DFT results

1. CaNi2Ge2 (I4/mmm): r2SCAN rigidity modulus 45 GPa, modulus of elasticity 117 GPa
2. CaSi5P5F2 (R3m): r2SCAN+rVV10 rigidity modulus 31 GPa, modulus of elasticity 74 GPa